First-principles data

We ran r2SCAN on L12 Pt3Zn and found that its ε′(633 nm) is -5.5 and its ε″(633 nm) is 27.
We ran r2SCAN on Y2IrAs (Amm2) and found that its ε′(633 nm) is 14 and its ε″(633 nm) is 13.
We ran r2SCAN on Pd8Te2Se (C2/m, #12) and found that its ε′(633 nm) is -1.2 and its ε″(633 nm) is 18.
When CaRhSn5 intermetallic (P4/mmm, #123) is calculated with r2SCAN, the ε′(633 nm) is -8.2 and the ε″(633 nm) is 26.